HSE06 gives zincblende magnesium selenide a magnetization M of 0.00 μB/atom.